Simulation summary

Pt6Ag2Zn [#69] by DFT (r2SCAN) => density of states N(E) averaged over approximately EF ± 0.4 eV 0.832 states/eV per atom
Mg2Ir2Si [#12], Ag at the Ir position (AgIr), sublattice concentration 1/12 by r²SCAN+SOC => density of states N(E) averaged over approximately EF ± 0.4 eV 0.357 states/eV per atom
CuRhCo12Pd2 [#44] by BEEF-vdW => density of states N(E) averaged over approximately EF ± 0.4 eV 0.874 states/eV per atom, spin polarization near the Fermi level -61.86 %, maximum atom-resolved spin moment 1.744 μ_B
W2Ir3Co3 [Amm2], Ag substituting for Ir (site 1 of 2), 1 in 12 by hybrid DFT (HSE06) (remark: doubtful: the cell isn't fully relaxed) => density of states N(E) averaged over approximately EF ± 0.4 eV 0.391 states/eV per atom, spin polarization near the Fermi level 14.63 %, net spin magnetization integrated over the cell 18.46 μ_B, maximum atom-resolved spin moment 2.004 μ_B
Sc4Ag2ZnGa [#166], Mg at the Sc position (MgSc) (next to 4 Ag, 3 Ga and 1 Zn), sublattice concentration 1/16 by BEEF-vdW => density of states N(E) averaged over approximately EF ± 0.4 eV 0.896 states/eV per atom
ScTi4Rh5 [P4/mmm], neutral Ti-on-Rh antisite (site 2 of 3), 40-atom cell by DFT-PBEsol => density of states N(E) averaged over approximately EF ± 0.4 eV 0.983 states/eV per atom
ordered Zr0.5Ti1.5Mn [#123] by hybrid DFT (HSE06) => density of states N(E) averaged over approximately EF ± 0.4 eV 0.607 states/eV per atom, GH 67.21 GPa, Hill-averaged Young's modulus 174.5 GPa, C11 299.0 GPa, C12 80.08 GPa, C13 83.49 GPa
Ag3Pd3Cd2 [Fmmm] by DFT (r2SCAN) => density of states N(E) averaged over approximately EF ± 0.4 eV 0.241 states/eV per atom
Hf4Ti4Al15Ga [#8], far configuration by DFT (r2SCAN) => density of states N(E) averaged over approximately EF ± 0.4 eV 0.368 states/eV per atom, binding energy Eb of the defect pair (negative for attraction) -0.011 eV
Co13Ni3 [#38] by EV93 => density of states N(E) averaged over approximately EF ± 0.4 eV 0.908 states/eV per atom, spin polarization near the Fermi level -68.63 %, maximum atom-resolved spin moment 1.703 μ_B
InTe [Fm-3m], Al substituting for In, 1 in 16 by MS-PBEl => density of states N(E) averaged over approximately EF ± 0.4 eV 0.431 states/eV per atom
Pd4In3Al [P4/mmm] by r²SCAN+D3(BJ) (remark: doubtful) => density of states N(E) averaged over approximately EF ± 0.4 eV 0.289 states/eV per atom
rutile IrO2, Pb at the Ir position (PbIr), sublattice concentration 1/8 by OFR2 => density of states N(E) averaged over approximately EF ± 0.4 eV 0.472 states/eV per atom
YAg5Al7 [#5] by hybrid DFT (HSE06) => density of states N(E) averaged over approximately EF ± 0.4 eV 0.217 states/eV per atom
MgWPt2 [P4/mmm], neutral Mg vacancy, 32-atom cell by r²SCAN+D3(BJ)+SOC => density of states N(E) averaged over approximately EF ± 0.4 eV 0.447 states/eV per atom
Sc6RhAs2 [#157], Ti at the Sc position (TiSc) (12-fold site), sublattice concentration 1/18 by hybrid DFT (HSE06) => density of states N(E) averaged over approximately EF ± 0.4 eV 0.653 states/eV per atom
NbMo7 [#166], Ta at the Nb position (TaNb), sublattice concentration 1/4 by DFT-PBEsol => density of states N(E) averaged over approximately EF ± 0.4 eV 0.550 states/eV per atom
La2Ni3AuAs4 [#115], neutral Au vacancy (VAu), calculated in a cell of 40 atoms by OFR2 => density of states N(E) averaged over approximately EF ± 0.4 eV 0.465 states/eV per atom
Y3Pd3Zn2Cd [#38] by DFT (r2SCAN) => density of states N(E) averaged over approximately EF ± 0.4 eV 0.638 states/eV per atom, enthalpy of mixing ΔH_mix from the P-62m end members YPdZn and YPdCd 1.233 meV per atom
Rh3AuZn4 [#47], Al at the Zn position (AlZn) (next to 4 Au and 4 Rh), sublattice concentration 1/16 by DFT-PBEsol => density of states N(E) averaged over approximately EF ± 0.4 eV 0.321 states/eV per atom
Mg5Rh4Bi [#123], Ni at the Rh position (NiRh) (14-fold site), sublattice concentration 1/16 by DFT-PBEsol => density of states N(E) averaged over approximately EF ± 0.4 eV 0.543 states/eV per atom
Mo6IrCu [#200] by r²SCAN+SOC => density of states N(E) averaged over approximately EF ± 0.4 eV 0.949 states/eV per atom
La2Ni3AgSi4 [#115] by DFT-PBEsol => density of states N(E) averaged over approximately EF ± 0.4 eV 0.529 states/eV per atom
Zr2GaC [#166] by MN15-L => density of states N(E) averaged over approximately EF ± 0.4 eV 0.363 states/eV per atom